When a neutral germanium-on-nickel antisite (Ge(Ni)) (site 2 of 3) in Ru3Pd2Ni3Ge8 [Pm] (32-atom cell, from the pure elements) is calculated with LDA (remark: doubtful: it includes the strain energy of another functional's geometry), the formation enthalpy is 2.0 eV.
When Y3Zn2Ga [P-3m1] is calculated with r2SCAN, the DOS within ~0.2 eV of EF is 0.720 states/eV per atom.
When a neutral sulfur vacancy (V(S)) (site 6 of 6) in HgZnS2 [Pm] (24-atom cell) is calculated with r2SCAN, the mean outward displacement of first-shell atoms from the defect site is -0.182 Å and the greatest distance moved by any host atom is 1.667 Å.
When Y3IrO7 [C2221] is calculated with PBEsol (remark: not the ground state), the average volume per atom is 13 Å3/atom.
We ran HSE06 on a neutral aluminum vacancy (V(Al)) (next to 9 Al, 2 Ca and 1 Rh) in CaRhAl11 [P-1] (26-atom cell) and found that its DOS within ~0.4 eV of EF is 0.315 states/eV per atom.
We ran PBEsol on a silver substitutional on aluminum (Ag(Al)) in Cr3Si-type Nb3Al (1 in 8) and found that its DOS within ~0.4 eV of EF is 1.214 states/eV per atom.
When a neutral arsenic-on-rhodium antisite (As(Rh)) (12-fold site) in SrRh6SiAs3 [P-6m2] (33-atom cell, from the pure elements) is calculated with SevenNet-l3i5 (machine-learned potential), the formation enthalpy is 1.5 eV.
We ran PBEsol on Ta6WMo5(001) surface [Immm] (13.5 Å film) and found that its DOS within ~0.2 eV of EF is 0.820 states/eV per atom.
When a neutral aluminum-on-lanthanum antisite (Al(La)) in La2Pd4AuAl3 [P-4m2] (40-atom cell) is calculated with HSE06, the DOS within ~0.4 eV of EF is 0.476 states/eV per atom.
We ran PBEsol on a neutral bismuth-on-palladium antisite (Bi(Pd)) (site 1 of 4) in Hf2Pd9Bi [P4/mmm] (24-atom cell, from the pure elements) (remark: doubtful: the cell, or its vacuum, may be too small for this result) and found that its formation enthalpy is 2.5 eV.
We ran MACE-MPA-0+D3(BJ) (machine-learned potential) on Mg2Al2Se3Te2 [P-3m1] and found that its ΔEf is -0.9 eV atom⁻¹.
We ran HSE06 on a hafnium substitutional on titanium (Hf(Ti)) (site 5 of 5) in Ti7VSi8 [Pmmm] (14.3% Hf) and found that its DOS within ~0.4 eV of EF is 0.427 states/eV per atom.
When the (110) surface of MgScHfFe [P4mm] (10.8 Å film) is calculated with r²SCAN+rVV10, the surface energy is 1.6 J/m2.
We ran MACE-MPA-0 (machine-learned potential) on a neutral Ca vacancy in Ca2Cu7Al3 [P2/m] (24-atom cell, from the pure elements) and found that its formation enthalpy is 2.8 eV.
When stannite CuMn2InSe4 is calculated with PBEsol, the largest local magnetic moment (spin contribution) is 4.000 μ_B.
We ran r²SCAN+rVV10 on a neutral lanthanum vacancy (V(La)) (next to 9 Te) in La4SbTe7 [P-4m2] (24-atom cell, from the pure elements) and found that its formation enthalpy is 6.4 eV.